Simulation summary

CsRbSb2S4 (C2) | PET-OMat-S+D3(BJ) (machine-learned potential) | mean atomic volume 33.7 Å^3/atom
trigonal SrMg2P2 (#164) | SevenNet-l3i5 (machine-learned potential) | mean atomic volume 23.4 Å^3/atom
monoclinic ordered Hf0.25Zr1.75O (#8) | DFT (r2SCAN) | mean atomic volume 15.8 Å^3/atom
orthorhombic La4PtNi3 (#25) | DFT (PBEsol) | mean atomic volume 22.4 Å^3/atom
vacancy-ordered double perovskite Cs2HfBr6 (Fm-3m) | DFT (PBEsol) | mean atomic volume 34.8 Å^3/atom
ScCuSnS3 (Cmc21) | DFT (PBEsol) | mean atomic volume 19.2 Å^3/atom
ScGaSi2O7 (C2) | SevenNet-l3i5 (machine-learned potential) | mean atomic volume 11.2 Å^3/atom
tetragonal SmCuSb2 (#129) | MACE-MPA-0 (machine-learned potential) | mean atomic volume 23.8 Å^3/atom
tetragonal ordered Mg0.2Cd0.8Se (#82) | DFT (PBEsol) | mean atomic volume 27.7 Å^3/atom
Co5InAl4 (P4/mmm) | DFT (PBEsol) | mean atomic volume 11.9 Å^3/atom
trigonal Ni3Au2CuSn6 (#162) | DFT (r2SCAN) | mean atomic volume 19.0 Å^3/atom
orthorhombic MoPt6Ni5 (#71) | PET-OMat-S (machine-learned potential) | mean atomic volume 13.6 Å^3/atom
half-Heusler ZrCoBi | DFT (r2SCAN) | mean atomic volume 19.7 Å^3/atom
WRuCu2Al6 (Amm2) | DFT (r2SCAN) | mean atomic volume 14.0 Å^3/atom
rhombohedral Pd2NiSn4 (#166) | MACE-MPA-0 (machine-learned potential) | mean atomic volume 21.1 Å^3/atom
trigonal Hg2NbF6 (#162) | SevenNet-0 (machine-learned potential) | mean atomic volume 18.5 Å^3/atom